An atomically thin sheet of monoclinic CdNiCl4 (#12) (number of layers: 2) was studied in rVV10, where its magnetic moment equals 0.33 μB/atom.

tetragonal Sr4Fe2NiPtO12 (#139) was studied in PBE+U, where its magnetic moment equals 0.53 μB/atom.